## bilayer of GaSe-type Ga2SSe (S-Ga-Ga-Se from the bottom) on GaS in AbbA AbbA stacking, stacking notation starts at the bottom, capitals mark anions, common in-plane lattice imposed on the layers
LDA results
remark: not checked against measurements
stacking energy relative to AbbA BccB: 55.41 meV per unit cell
interlayer spacing d (between the facing atomic planes): 3.723 Å
potential step (top vacuum minus bottom vacuum): 210.2 mV

## reaction Rh(EtCp)* → Rh(cyclo[C(CHCH3)CHCHCHCH])* + H* on Rh(100)
r2SCAN+rVV10//rev-vdW-DF2 results
remark: the same calculation in rev-vdW-DF2 missed its lab check
ETS − EIS, with the adsorbed reactant as initial state: 0.86 eV